| compound | symmetry | case | theory | remark | result |
|---|---|---|---|---|---|
| Ga2PAs | P3m1 | -1% biaxial strain in the (10-10) plane | PET-OMat-S (machine-learned potential) | without LO-TO splitting | highest phonon wavenumber at q = 0 (without LO–TO splitting) 340 cm⁻¹ |
| Al3As4In | P-4m2 | lattice parameters set to GaAl3As4 values | PET-OMAD-S (machine-learned potential) | - | lowest q = 0 optical phonon frequency ν_opt (minus sign if imaginary) 45.03 cm⁻¹ |